the coincidence interface of W(110) with Al-terminated α-Al2O3(0001) (11:4 heterointerface supercell, azimuthal angle 7.1°, misfit strain of 3% and -3.4% accommodated in Al2O3) was studied in RPBE (remark: not checked against measurements; an idealized interface; the partner is strained, as a thick film wouldn't be; its electronic or magnetic state is unsure), where its W_sep for cleavage within the W, interfacial W layer left on the interface equals 6.07 J/m².
Within DFT-PBEsol, the coincidence interface of W(001) with TiN(001) (8:9 heterointerface supercell, azimuthal angle 45°, misfit strain of -0.2% and -0.2% accommodated in TiN) (remark: not checked against measurements; an idealized interface; a lower structure may exist) is found to have a W_sep for cleavage within the W, interfacial W layer left on the interface of 5.76 J/m².